Simulation summary

formula & symmetry & system & theory & remark & result \\
\hline
bare Ir(111) & - & band of the antisymmetric C-H stretch of CH3 bonded to Pt (6 modes per cell) at the reacting site after the step Pt(MeCp)Me3 → C9H15Pt* + H* (Pt(MeCp)Me3 dissociates at a C-H bond of the ring's methyl), 1.0 nm² cell & rev-vdW-DF2 & such values missed their lab check in r2SCAN+rVV10; the product may have lower forms & harmonic wavenumber (intensity-weighted mean) 3041 cm-1 \\
zinc-blende GaAs & F-43m & Zn on Ga's site next to interstitial Li, charge 0, C2v symmetry, local vibrational mode: the 2nd highest of 3 & RPBE at r2SCAN's lattice & - & harmonic wavenumber (64-site cell, one k-point) 386 cm-1 \\
hydroxylated m-HfO$_{2}$(001) with 7.6 bridging OH/nm² & - & band of the antisymmetric Hf-O stretch of O bonded to two Hf and Mo (mixed with the skeletal bend at Mo bonded to Cl and five O; skeletal bend at Hf bonded to seven O; one mode per cell) at the reacting site before the step O-H* + O-MoO2Cl* → (O)2MoO2* + HCl (earlier: MoO2Cl2 binds at O-H and loses Cl as HCl), 1.1 nm² surface cell & DFT (PBEsol) & such values missed their lab check in r2SCAN+rVV10; less sure, as it couples to atoms that were held & harmonic wavenumber 642 cm-1 \\
bromellite (BeO) & - & B$_\text{Be}$–B$_\text{Be}$ pair, charge -1, C1 symmetry, local vibrational mode: the only one, shared by the defect's B and B & RPBE at r2SCAN's lattice & its lab check passed, but had no case like this & harmonic wavenumber 1208 cm-1 \\
α-cristobalite SiO$_{2}$(101) slab bearing 4.9 single silanols (≡Si-OH) per square nanometer of surface & - & band of the C-C stretch of CH2 bonded to two C (mixed with the rock of CH2 bonded to two C; wag of CH2 bonded to two C; the highest in wavenumber of 4 such; one mode per cell) at the reacting site after the step O-H* + Ir(EtCp)(cod) → O-Ir(cod)* + EtCpH (cod = 1,5-cyclooctadiene), 1.6 nm² surface cell & DFT (PBEsol) & such values missed their lab check in r2SCAN+rVV10; another conformer than in r2SCAN+rVV10; the product may have lower forms & harmonic wavenumber 1070 cm-1 \\
bare GaN(10$\bar{1}$0) surface & - & band of the rock of CH3 bonded to N (the 3rd highest in wavenumber of 3 such; one mode per cell) at the reacting site after the step Hf(NMe2)4 → Hf(NMe2)3* + NMe2*, 1.0 nm² surface cell & r2SCAN+rVV10 & the product may have lower forms & harmonic wavenumber 1073 cm-1; harmonic wavenumber with D in place of H 827 cm-1 \\
pristine Mo(110) slab & - & band of the skeletal bend at N bonded to two C and two Mo (mixed with the skeletal bend at Mo bonded to 10 Mo and N; one mode per cell) at the reacting site after the step SiH3(NiPr2) → SiH3* + NiPr2*, 1.1 nm² surface cell & r2SCAN+rVV10 & such values missed their lab check in r2SCAN+rVV10; the product may have lower forms & harmonic wavenumber 578 cm-1; harmonic wavenumber with D in place of H 534 cm-1 \\
bare W(110) & - & band of the skeletal bend at CH bonded to two C and two W (mixed with the W-C stretch of CH bonded to two C and W; one mode per cell) at the reacting site after the step RuCp2 → Ru(C5H5)* + C5H5*, 1.1 nm² cell & r2SCAN+rVV10 & such values missed their lab check in r2SCAN+rVV10; the product may have lower forms & harmonic wavenumber 619 cm-1 \\